Formula	Case	Method	Calculated width of the largest electronic gap close to EF [eV]	Calculated E_gap (HOMO-LUMO) [eV]
cation-ordered rock-salt lithium orthoniobate	Ag dopant on a Li site, 1 in 12	r2SCAN meta-GGA	2.857	2.857